First-principles data

CdOI2 (P-1) / r²SCAN+rVV10 / density 5.56 g/cm³ / energy above competing phases 37 meV/atom / cohesive energy 2.42 eV/atom
AgAcO2 (R-3m), (01-12) face / r²SCAN / ionization energy 4.39 eV
ZnCo2Tc (I4/mmm) / GGA-PBEsol / formation energy 0.08 eV/atom
Zr7B3 (P63mc) / r²SCAN / volume 17.7 Å³/atom
GeV2O4 (Fd-3m), start: HSE06 / spin-polarised G0W0 from HSE06 / margin from the conduction edge up to the lowest empty d level by G0W0 from HSE06 0.96 eV
Be2AlPN4 (I-42m) / r²SCANh / calculated band gap 4.92 eV
InGe3N3 (P21/c) / r²SCAN / net magnetic moment 0.00 μB/atom
ScCo2Tl (Pmma) / GGA-PBEsol (remark: the magnetic order is undecided) / largest atomic moment 1.39 μB / magnetisation 0.39 T / size of the spin polarisation at Fermi level 52 % / lead of parallel spins over the best other order 0.0 meV per magnetic atom